DFT results

[PBEsol] molybdenum mononitride (space group P63/mmc, #194): density of states within about 0.2 eV of the Fermi level = 0.381 states/eV per atom
[revPBE] MoSnS4 (space group Cm, #8), -3% biaxial strain parallel to (100): density of states within about 0.2 eV of the Fermi level = 0.368 states/eV per atom
[PBEsol] Ti2Hf2CN3 (space group Cm, #8): density of states within about 0.2 eV of the Fermi level = 0.356 states/eV per atom
[PBE] Co6FeMn (space group P4/mmm, #123), -2.4% [110] uniaxial strain: density of states within about 0.2 eV of the Fermi level = 1.430 states/eV per atom, spin polarisation near the Fermi level = 37.65 %, largest spin moment on one atom = 2.134 μB